Q: What does SOGGA11 give for tetragonal HfZrPd2Cu2Al2 (P-4m2)?
A: The DOS within ~0.4 eV of E_F is 0.414 states/eV per atom.

Q: What does rev-vdW-DF2 give for the point defect Cd_Al (12-fold site) in monoclinic Co5Al6 (C2/m) (on 1 of 18 sublattice sites)?
A: The DOS within ~0.4 eV of E_F is 0.482 states/eV per atom.

Task: estimate the DFT-HSE06 result for the point defect Bi_Nb (site 3 of 3) in tetragonal BaNb7O9 (P4/mmm) (on 1 of 14 sublattice sites).
Answer: DOS within ~0.4 eV of E_F 0.171 states/eV per atom

Task: estimate the optPBE-vdW result for a (100) slab of tetragonal Ga4P3Sb (I-42m) (5.6 Å thick film) (remark: doubtful: the cells may differ in a second way, such as a distortion that only some of them made, so their differences needn't come from the stated change).
Answer: workfunction 5.05 eV

Q: What does DFT-PBEsol give for CsIBr2 (R-3m)?
A: The volume is 38.4 Å³ per atom.

Q: What does HSEsol give for Cu substituting for Si in Mg2SiO4 (Cmc21) (1 in 6) (remark: doubtful: the cell isn't fully relaxed)?
A: The computed max. energy gap near E_F is 4.617 eV, the computed HOMO-LUMO gap is 1.578 eV, the net μ_spin per cell is 1 μ_B and the maximum spin magnetic moment on a single atom is 0.525 μ_B.
In the lab, undoped Mg2SiO4 (forsterite, Pnma) shows a band gap of 8.8 eV.

Q: What does DFT-r2SCAN give for a (110) slab of tetragonal PdAuIn2 (P4/mmm) (4.7 Å thick film)?
A: The surface energy per unit area is 0.57 J/m^2.

Task: estimate the rMS-RPBEl result for the point defect V_Ga⁰ (site 5 of 7) in monoclinic Ga7P2As5 (Cm) (28-atom supercell).
Answer: computed max. energy gap near E_F 0.823 eV and computed HOMO-LUMO gap 0.000 eV

Q: What does DFT-HSE06 give for the point defect P_O (4-fold site) in rhombohedral Li2HfTeO6 (R3) (on 1 of 24 sublattice sites)?
A: The unit-cell parameter a is 5.223 angstrom, the cell length c is 13.93 angstrom, the average of the 4 shortest interatomic distances from the doping site is 2.475 angstrom and the volume change per atom is 3.807 %.

Task: estimate the rVV10 result for the (0001) surface of Pd (R-3m) (13.6 Å film) (remark: doubtful: it includes the strain energy of another functional's geometry).
Answer: surface energy per unit area 1.53 J/m^2
As measured, Pd (fcc, Fm-3m) has a mean surface energy of 2.1 J/m².

Q: What does r²SCAN+rVV10 give for trigonal TiMo3Se4Te4 (P3m1)?
A: The unit-cell parameter a is 3.469 angstrom and the cell length c is 26.98 angstrom.

Q: What does DFT-PBEsol give for tetragonal Mg3Ge2 (P43212)?
A: The DOS within ~0.4 eV of E_F is 0.325 states/eV per atom.

Task: estimate the DFT-PBEsol result for rhombohedral GaAl4P2As3 (R3m).
Answer: compression modulus 77 GPa

Task: estimate the DFT-r2SCAN result for a (0001) slab of trigonal Cs3Bi2Cl9 (P321) (9.4 Å thick film) (remark: doubtful: it includes the strain energy of another functional's geometry).
Answer: surface energy per unit area 0.07 J/m^2

Task: estimate the DFT-PBEsol result for a (110) slab of orthorhombic CaPtP (Pmc21) (7.7 Å thick film).
Answer: surface energy per unit area 1.36 J/m^2

Task: estimate the DFT-r2SCAN result for orthorhombic Ga4NP2Sb (Fmm2).
Answer: m_h* (harmonic average over directions) 0.304 m0

Q: What does HSEsol give for monoclinic SnGeTe2S2 (C2)?
A: The computed E_g is 1.11 eV.

Task: estimate the DFT-HSE06 result for a (110) slab of orthorhombic Pd2Ni (Immm) (10.8 Å thick film).
Answer: DOS within ~0.2 eV of E_F 0.400 states/eV per atom, spin polarization near the Fermi level -39.17 % and maximum spin magnetic moment on a single atom 1.480 μ_B

Q: What does DFT-r2SCAN give for the point defect He_i⁰ in trigonal Y2HfP3 (P-3m1) (24-atom supercell)?
A: The DOS within ~0.4 eV of E_F is 0.231 states/eV per atom.

Task: estimate the DFT-r2SCAN result for Sc6InAl5 (C2/m).
Answer: unit-cell parameter a 8.342 angstrom, b 14.43 angstrom and cell length c 4.814 angstrom

Q: What does r²SCAN+D3(BJ) give for the point defect Li_La⁰ in monoclinic LiLa2ReO6 (P21/c) (40-atom supercell)?
A: The net μ_spin per cell is 6 μ_B and the maximum spin magnetic moment on a single atom is 1.000 μ_B.

Task: estimate the DFT-PBEsol result for the (010) surface of PtNi3 (C2/m) (7.8 Å film).
Answer: mean distance to the closest neighbouring atom 2.434 angstrom, height difference between the highest and lowest nuclei in the film 6.476 angstrom and minimum nearest-neighbour distance 2.392 angstrom

Task: estimate the CAM-B3LYP result for monoclinic Ca3Bi3As2PSe3 (Cm).
Answer: computed E_g 3.67 eV

Task: estimate the PET-OMAD-S (machine-learned potential) result for the point defect Ti_Ta⁰ in orthorhombic HfTi2TaN4 (Pmm2) (32-atom cell, μ_i = μ_i(pure element)).
Answer: formation enthalpy -0.95 eV